DFT results

[revPBE] NbSi2C3 (P3m1), neutral point defect C_Si (site 1 of 2), periodic cell with 24 atoms: density of electronic states g(E) within roughly 0.4 eV on either side of the Fermi level = 0.278 states/eV per atom
[LDA] AlBNP (Cm), (010) surface, 7.7 Å film: ionization potential (IP) = 4.61 eV
[GGA-PBE] HfZrSi2O8 (I-4m2), neutral point defect Vac_Si (site 2 of 2), 36 atoms per supercell, pure elements as reference: E_f = 14.77 eV
[PET-MAD-S 1.6+D3(BJ) (machine-learned potential)] SnSSe (P3m1), neutral point defect Vac_S (site 2 of 4), 36 atoms per supercell, pure elements as reference: E_f = 1.69 eV
[WC] Mg3Zn2CdTe6 (P31m), (10-10) face, 20.1-Å-thick slab: electron affinity χ = 3.86 eV
[vdW-DF-cx] frohbergite (FeTe2), (001) face, 5.8-Å-thick slab (remark: doubtful): work function φ = 4.63 eV
[PBE+D3(BJ)] beta-Ga2O3 (C2/m), point defect Hg_Ga (4-fold site), 12.5% Hg substitution: cell spin magnetic moment = 0.969 Bohr magnetons, largest on-site spin moment = 0.170 Bohr magnetons
[PBE+D3(BJ)] BiSbN2F2 (C2/c), neutral point defect Bi_Sb, 24 atoms per supercell, pure elements as reference: E_f = 1.68 eV
[MACE-MPA-0 (machine-learned potential)] Ti3GaAl2 (P2/m) (remark: without LO-TO splitting): highest Γ-point phonon frequency = 309 cm-1
[GGA-PBE] Ti2InN (P63/mmc), S substituting for N, 1 in 8 (remark: doubtful: it includes the strain energy of another functional's geometry): substitution energy E_sub = 2.14 eV
[LDA] Cd2ZnSeTe2 (Imm2), (010) face, 6.5-Å-thick slab: calculated min. direct gap = 1.066 eV
[LDA] InAl2GaS6 (R3): lattice parameter a = 6.142 Å, cell parameter along the c axis = 16.53 Å
[LDA] In, (0001) film, about 14 Å thick, with Bi for the outermost In: work function φ = 4.42 eV
[HSE] HfZrTiSe6, neutral point defect Se_Hf in a sheet, periodic cell with 36 atoms: calculated maximum bandgap in the neighbourhood of the Fermi energy = 1.077 eV, calculated ε(lowest unoccupied) − ε(highest occupied) = 1.077 eV
[GGA-PBEsol] Cs2AgYCl6 (Fm-3m), point defect Ce_Y, 1/4 substitution: cell spin magnetic moment = 1 Bohr magnetons, largest on-site spin moment = 0.991 Bohr magnetons
[PET-OMat-S (machine-learned potential)] Mg2Hg2ZnTe5 (Cm), (010) face, 9.0-Å-thick slab: surface energy = 0.19 J m⁻²
[rev-vdW-DF2] 2H-WTe2: lattice parameter a = 3.550 Å, cell parameter along the c axis = 14.12 Å, crystal density = 9.466 g cm⁻³, average nearest-neighbor distance = 2.743 Å, average interlayer distance d = 7.058 Å [experimental value: WTe2 (Pmn21): density 9.4 g/cm³]
[GGA-PBEsol] SrMgHfTiO6 (Pmmm): crystal density = 5.803 g cm⁻³, average nearest-neighbor distance = 2.116 Å, lattice parameter a = 3.981 Å, lattice parameter b = 5.579 Å, cell parameter along the c axis = 5.596 Å, average distance from Sr to its 12 nearest neighbors = 2.810 Å
[GGA-PBEsol] Sc2GaN3 (P-3m1), (10-10) surface, 5.5 Å film (remark: doubtful: it includes the strain energy of another functional's geometry): surface energy = 2.27 J m⁻²
[GGA-PBE] InGaSSe, point defect Br_S in a sheet, 1/9 substitution (remark: doubtful): substitution energy E_sub = 0.72 eV
[GGA-PBE] ordered Sn0.25Si0.75 (P3m1): cell volume per atom = 23.9 Å³ per atom
[TPSS] ZrVTe3S5 (P1) (remark: doubtful: it includes the strain energy of another functional's geometry): E_mix (ref. ZrVTe8 and ZrVS8, both P422) = 22.63 meV atom⁻¹
[r²SCAN] In2Ga3AlSb6 (P1), Se substituting for Sb (site 5 of 6), 1 in 12: calculated ε(lowest unoccupied) − ε(highest occupied) = 0.000 eV
[MS2] TiNbO4 (Cmmm): calculated band gap Eg = 0.00 eV